YNiSi (Pnma, #62)
functional: r2SCAN
density: 5.73 g/cm^3
formation energy with respect to competing phases: 9 meV atom⁻¹
cohesive energy: 5.31 eV/atom
Fermi-level density of states: 0.55 per eV per atom

TlScHfSe4 (Pnma)
functional: r2SCAN
density: 6.91 g/cm^3
formation energy with respect to competing phases: 27 meV atom⁻¹
cohesive energy: 4.71 eV/atom

Cs₂Ni₃PdTe₄ (C222, #21)
functional: r2SCAN
density: 6.40 g/cm^3
formation energy with respect to competing phases: 87 meV atom⁻¹
cohesive energy: 3.34 eV/atom
Fermi-level density of states: 0.37 per eV per atom

KBiS2 (C2/m)
functional: r2SCAN
density: 4.85 g/cm^3
formation energy with respect to competing phases: 59 meV atom⁻¹
cohesive energy: 3.13 eV/atom

InReN₂ (I-42d, #122)
functional: r2SCAN
density: 7.54 g/cm^3
formation energy with respect to competing phases: 281 meV atom⁻¹
cohesive energy: 4.64 eV/atom
Fermi-level density of states: 0.49 per eV per atom

Cs₁₀ICl₉ (P4/mmm, #123)
functional: r²SCAN+rVV10
density: 4.18 g/cm^3
formation energy with respect to competing phases: 9 meV atom⁻¹
cohesive energy: 3.33 eV/atom

CeFe₂P₂ (I4/mmm, #139)
functional: PBEsol
density: 7.36 g/cm^3
Fermi-level density of states: 0.72 per eV per atom

TiV₂Tc₂ (P4/mmm, #123)
functional: r2SCAN
density: 8.22 g/cm^3
formation energy with respect to competing phases: 18 meV atom⁻¹
cohesive energy: 5.77 eV/atom
Fermi-level density of states: 0.49 per eV per atom

lithium niobate-type magnesium titanate
functional: r²SCAN+U
density: 3.91 g/cm^3
formation energy with respect to competing phases: 22 meV atom⁻¹
expt.: MgTiO3 (R-3): density 3.91 g/cm³ (298 K)

ThAs₃N (P2₁/m, #11)
functional: r²SCAN+rVV10
density: 7.07 g/cm^3
formation energy with respect to competing phases: 78 meV atom⁻¹
cohesive energy: 4.93 eV/atom
Fermi-level density of states: 0.03 per eV per atom

Tb₇Cu₃Te₁₂ (P1, #1)
functional: r²SCAN+rVV10
density: 6.95 g/cm^3
formation energy with respect to competing phases: 13 meV atom⁻¹

Mn₃V₃O₈ (P2/c, #13)
functional: r2SCAN
density: 4.84 g/cm^3
formation energy with respect to competing phases: 1 meV atom⁻¹
cohesive energy: 5.69 eV/atom